DFT (r2SCAN) predicts that an O atom (bonded to 1 In and 3 Zn; 2.63 Å from the defect) at two interstitial H from a split H2 (charge 0; as one H on metal and a hydroxyl; the metals nearest to either H are Zn at 1.6 Å, Zn at 2.3 Å, Zn at 2.4 Å, Zn at 2.4 Å and Zn at 2.6 Å) in amorphous indium zinc oxide with an atomic In:Zn ratio of 1:3 (remark: not checked against measurements; a learned potential made the glass; with the core hole its sign may differ) has an O 1s BE shift (initial state only) vs. mean O BE of the defect-free film of -0.15 eV and an initial-state chemical shift of the O 1s XPS binding energy from the same atom's defect-free value of -0.39 eV.
DFT (r2SCAN) gives an O atom (bonded to 2 In and 1 Zn; 3.49 Å from the defect) at interstitial H (charge +1; as a hydroxyl; nearest metals Ga at 2.5 Å, In at 2.6 Å, In at 2.7 Å, Ga at 2.9 Å and Zn at 3.0 Å) in amorphous In-Ga-Zn-O (In:Ga:Zn = 1:1:2) (remark: not checked against measurements; a learned potential made the glass; without the cell's charged background, about 0.2 eV higher per unit of positive charge; with the core hole its sign may differ) an O 1s BE shift (initial state only) vs. mean O BE of the defect-free film of -0.03 eV and an initial-state chemical shift of the O 1s XPS binding energy from the same atom's defect-free value of 0.06 eV.
DFT (r2SCAN) predicts that an O atom (bonded to 1 In, 1 Ga and 2 Zn; 2.99 Å from the defect) at an O vacancy holding one H (charge +1; as H on metal; the missing O was bonded to 1 In and 2 Ga; nearest metals Ga at 1.6 Å, Ga at 2.8 Å, In at 2.8 Å, In at 2.9 Å and Zn at 3.2 Å) in amorphous In-Ga-Zn-O (In:Ga:Zn = 1:2:1) (remark: not checked against measurements; a learned potential made the glass; without the cell's charged background, about 0.2 eV higher per unit of positive charge; with the core hole its sign may differ) has an O 1s BE shift (initial state only) vs. mean O BE of the defect-free film of 0.08 eV and an initial-state chemical shift of the O 1s XPS binding energy from the same atom's defect-free value of -0.01 eV.
DFT (r2SCAN) predicts that an O atom (bonded to 1 In and 2 Ga; 2.65 Å from the defect) at an O vacancy (charge +2; the missing O was bonded to 1 In, 1 Ga and 1 Zn; nearest metals Zn at 2.3 Å, In at 2.4 Å, Ga at 2.6 Å, In at 3.0 Å and In at 3.2 Å) in amorphous In-Ga-Zn-O (In:Ga:Zn = 2:3:1) (remark: not checked against measurements; a learned potential made the glass; includes a lasting rearrangement of the glass; without the cell's charged background, about 0.2 eV higher per unit of positive charge; with the core hole its sign may differ) has an O 1s BE shift (initial state only) vs. mean O BE of the defect-free film of -0.10 eV and an initial-state chemical shift of the O 1s XPS binding energy from the same atom's defect-free value of -0.14 eV.
DFT (r2SCAN) predicts that an O atom (bonded to 1 Ga and 2 Zn; 3.57 Å from the defect) at interstitial H (charge -1; as a hydroxyl; nearest metals Ga at 2.5 Å, Ga at 2.7 Å, Ga at 3.1 Å, Ga at 3.3 Å and Ga at 3.3 Å) in amorphous Ga-Zn oxide (Ga:Zn = 2:1) (remark: not checked against measurements; a learned potential made the glass; metals trap two of the electrons; includes a lasting rearrangement of the glass; without the cell's charged background, about 0.2 eV higher per unit of positive charge; with the core hole its sign may differ) has an O 1s BE shift (initial state only) vs. mean O BE of the defect-free film of -0.11 eV and an initial-state chemical shift of the O 1s XPS binding energy from the same atom's defect-free value of 0.01 eV.
DFT (r2SCAN) gives an O atom (bonded to 2 In and 1 Ga; to 3 In and 1 Ga without the defect; 3.46 Å from the defect) at an O vacancy holding one H (charge -1; as H on metal; the missing O was bonded to 2 In and 1 Ga; nearest metals Ga at 1.5 Å, In at 2.0 Å, In at 2.6 Å, In at 3.2 Å and Ga at 3.2 Å) in amorphous indium gallium oxide with an atomic In:Ga ratio of 2:1 (remark: not checked against measurements; a learned potential made the glass; it may ionize in a larger cell; metals trap two of the electrons, and in HSE06 such forms are almost never as stable as charge +1; without the cell's charged background, about 0.2 eV higher per unit of positive charge; with the core hole its sign may differ) an O 1s BE shift (initial state only) vs. mean O BE of the defect-free film of 0.11 eV and an initial-state chemical shift of the O 1s XPS binding energy from the same atom's defect-free value of -0.19 eV.
DFT (r2SCAN) gives an O atom (neighbours Ga at 1.80 Å (which has 4 O), Ga at 1.84 Å (3 O); 3.79 Å from the defect) at an O vacancy holding one H (charge -1; as H on metal; the missing O was bonded to 3 Ga; nearest metals Ga at 1.9 Å, Ga at 2.0 Å, Ga at 2.5 Å, Ga at 2.9 Å and Zn at 3.0 Å) in amorphous gallium zinc oxide with an atomic Ga:Zn ratio of 5:1 (remark: not checked against measurements; a learned potential made the glass; metals trap two of the electrons; includes a lasting rearrangement of the glass; without the cell's charged background, about 0.2 eV higher per unit of positive charge; with the core hole its sign may differ) an O 1s BE shift (initial state only) vs. mean O BE of the defect-free film of -1.39 eV and an initial-state chemical shift of the O 1s XPS binding energy from the same atom's defect-free value of -0.90 eV.
DFT (r2SCAN) predicts that an O atom (bonded to 3 In and 1 Ga; 3.83 Å from the defect) at interstitial H (charge +1; as a hydroxyl; nearest metals In at 2.4 Å, In at 2.6 Å, Ga at 2.8 Å, In at 2.8 Å and In at 3.0 Å) in amorphous In-Ga oxide (In:Ga = 3:1) (remark: not checked against measurements; a learned potential made the glass; includes a lasting rearrangement of the glass; without the cell's charged background, about 0.2 eV higher per unit of positive charge; with the core hole its sign may differ) has an O 1s BE shift (initial state only) vs. mean O BE of the defect-free film of 0.59 eV and an initial-state chemical shift of the O 1s XPS binding energy from the same atom's defect-free value of 0.03 eV.
DFT (r2SCAN) predicts that an O atom (bonded to 2 In and 1 Ga; 3.04 Å from the defect) at an O vacancy holding two H (charge +2; as one H on metal and a hydroxyl; the missing O was bonded to 3 In and 1 Zn; nearest metals Zn at 1.9 Å, In at 2.1 Å, In at 2.2 Å, Ga at 3.7 Å and In at 3.8 Å) in amorphous In-Ga-Zn-O (In:Ga:Zn = 2:1:2) (remark: not checked against measurements; a learned potential made the glass; without the cell's charged background, about 0.2 eV higher per unit of positive charge; with the core hole its sign may differ) has an O 1s BE shift (initial state only) vs. mean O BE of the defect-free film of 0.29 eV and an initial-state chemical shift of the O 1s XPS binding energy from the same atom's defect-free value of 0.01 eV.
DFT (r2SCAN) predicts that an O atom (bonded to 1 In and 2 Ga; 3.08 Å from the defect) at an O vacancy (charge +2; the missing O was bonded to 1 In, 1 Ga and 2 Zn; nearest metals Zn at 2.2 Å, Ga at 2.3 Å, Zn at 2.4 Å, In at 2.6 Å and Zn at 3.4 Å) in amorphous In-Ga-Zn-O (In:Ga:Zn = 2:1:3) (remark: not checked against measurements; a learned potential made the glass; without the cell's charged background, about 0.2 eV higher per unit of positive charge; with the core hole its sign may differ) has an O 1s BE shift (initial state only) vs. mean O BE of the defect-free film of 0.73 eV and an initial-state chemical shift of the O 1s XPS binding energy from the same atom's defect-free value of 0.63 eV.
DFT (r2SCAN) gives an O atom (bonded to 2 In and 1 Ga; 2.73 Å from the defect) at an O vacancy (charge +2; the missing O was bonded to 4 In; nearest metals In at 2.0 Å, In at 2.3 Å, In at 2.5 Å, In at 2.6 Å and In at 3.1 Å) in amorphous In-Ga-Zn-O (In:Ga:Zn = 4:1:1) (remark: not checked against measurements; a learned potential made the glass; includes a lasting rearrangement of the glass; without the cell's charged background, about 0.2 eV higher per unit of positive charge; with the core hole its sign may differ) an O 1s BE shift (initial state only) vs. mean O BE of the defect-free film of -0.22 eV and an initial-state chemical shift of the O 1s XPS binding energy from the same atom's defect-free value of -0.18 eV.
DFT (r2SCAN) gives an O atom (bonded to 3 In; to 4 In without the defect; 1.62 Å from the defect) at interstitial H (charge -1; as a hydroxyl; nearest metals In at 2.6 Å, In at 2.7 Å, In at 2.7 Å, In at 2.8 Å and In at 2.9 Å) in amorphous In2O3 (remark: not checked against measurements; a learned potential made the glass; it may ionize in a larger cell; metals trap two of the electrons, and in HSE06 such forms are almost never as stable as charge +1; includes a lasting rearrangement of the glass; without the cell's charged background, about 0.2 eV higher per unit of positive charge; with the core hole its sign may differ) an O 1s BE shift (initial state only) vs. mean O BE of the defect-free film of 0.18 eV and an initial-state chemical shift of the O 1s XPS binding energy from the same atom's defect-free value of -0.11 eV.
DFT (r2SCAN) predicts that an O atom (bonded to 2 In and 2 Ga; 3.08 Å from the defect) at an O vacancy (charge 0; the missing O was bonded to 1 In and 2 Ga; nearest metals In at 1.7 Å, Ga at 1.8 Å, Ga at 2.8 Å, Ga at 3.1 Å and In at 3.3 Å) in amorphous indium gallium oxide with an atomic In:Ga ratio of 1:2 (remark: not checked against measurements; a learned potential made the glass; includes a lasting rearrangement of the glass; with the core hole its sign may differ) has an O 1s BE shift (initial state only) vs. mean O BE of the defect-free film of 0.21 eV and an initial-state chemical shift of the O 1s XPS binding energy from the same atom's defect-free value of -0.20 eV.
DFT (r2SCAN) gives an O atom (bonded to 1 In, 1 Ga and 1 Zn; 3.48 Å from the defect) at an O vacancy (charge 0; the missing O was bonded to 1 In, 1 Ga and 1 Zn; nearest metals In at 2.3 Å, Zn at 2.3 Å, Ga at 2.6 Å, Ga at 2.6 Å and Zn at 3.2 Å) in amorphous In-Ga-Zn-O (In:Ga:Zn = 1:4:1) (remark: not checked against measurements; a learned potential made the glass; it may ionize in a larger cell; includes a lasting rearrangement of the glass; with the core hole its sign may differ) an O 1s BE shift (initial state only) vs. mean O BE of the defect-free film of -0.20 eV and an initial-state chemical shift of the O 1s XPS binding energy from the same atom's defect-free value of 0.07 eV.
DFT (r2SCAN) gives an O atom (bonded to 2 In and 2 Zn; 3.37 Å from the defect) at an O vacancy holding two H (charge +2; as one H on metal and a hydroxyl; the missing O was bonded to 1 In and 2 Zn; nearest metals Zn at 1.7 Å, In at 2.1 Å, Zn at 2.5 Å, In at 3.4 Å and In at 3.5 Å) in amorphous indium zinc oxide with an atomic In:Zn ratio of 2:1 (remark: not checked against measurements; a learned potential made the glass; without the cell's charged background, about 0.2 eV higher per unit of positive charge; with the core hole its sign may differ) an O 1s BE shift (initial state only) vs. mean O BE of the defect-free film of 0.53 eV and an initial-state chemical shift of the O 1s XPS binding energy from the same atom's defect-free value of 0.30 eV.
DFT (r2SCAN) predicts that an O atom (bonded to 1 Ga and 2 Zn; 2.69 Å from the defect) at an O vacancy (charge 0; the missing O was bonded to 1 Ga and 3 Zn; nearest metals Zn at 1.4 Å, Ga at 1.7 Å, Zn at 1.9 Å, Zn at 2.4 Å and Zn at 3.4 Å) in amorphous gallium zinc oxide with an atomic Ga:Zn ratio of 1:2 (remark: not checked against measurements; a learned potential made the glass; with the core hole its sign may differ) has an O 1s BE shift (initial state only) vs. mean O BE of the defect-free film of -0.23 eV and an initial-state chemical shift of the O 1s XPS binding energy from the same atom's defect-free value of 0.19 eV.